First-principles data

HSE06 predicts that an O vacancy with added 2 F near the interface of SiO2 on Si(001) (model 3) (at a depth of 0.3 Å in the Si from interface 1) (remark: one site in one model; includes a wider rearrangement of the stack; not checked against measurements) has a binding energy (positive if bound) relative to 2 separate atoms of interstitial F 8.1 Å into the Si (Fermi level at the VBM of Si) of 2.90 eV, a binding energy (positive if bound) relative to 2 separate atoms of interstitial F 8.1 Å into the Si (Fermi level at mid-gap of Si) of 4.03 eV and a binding energy (positive if bound) relative to 2 separate atoms of interstitial F 8.1 Å into the Si (Fermi level at the CBM of Si) of 4.27 eV.